According to r²SCAN+rVV10, SnSi3 [P1] has an E_onset (α = 10 μm⁻¹) of 1.581 eV, a reflectance R at λ = 589 nm of 57.18 %, an index of refraction at 589 nm of 6.243, an extinction coefficient k at 589 nm of 2.420, an index of refraction at 193 nm of 0.826 and an extinction coefficient k at 193 nm of 2.621. According to r²SCAN+D3(BJ), IrPS3Se [C2/m] has a direction-averaged hole mass mh (harmonic mean) of 1.010 mₑ.